{"formula": "Ba(NO2)2·H2O", "sg": "P6_5, no. 170", "xc": "r2SCAN meta-GGA", "first-order pressure coefficient of the electronic gap [meV/GPa]": -50.9, "calculated dE_g/d ln V [eV]": 1.38, "calculated direct-gap volume deformation potential a_V [eV]": 1.16, "inverse volume compressibility [GPa]": 27.0}